First-principles data

formula & symmetry & functional & result \\
\hline
CsKPdC2 & P3m1 & r²SCAN & formation energy per atom -0.03 eV/atom \\
MoO₄Sn & No. 198 & HSE & calculated Eg (direct) 3.84 eV; calculated band gap including spin-orbit coupling 3.79 eV \\
NaCaScBr6 & P312 & r2SCAN+rVV10 & cell volume per atom 30.3 A^3/atom \\
Cu2CdSiSe4 & I-4 & r²SCAN & DOS effective mass of electrons mde 0.12 m0; lightest principal electron mass 0.12 m0; heaviest principal electron mass 0.15 m0; interband spacing to the next-higher band at the electron band edge 1.32 eV; hole density-of-states effective mass 2.44 m0; effective hole mass mh* along the direction of smallest mass 0.85 m0 \\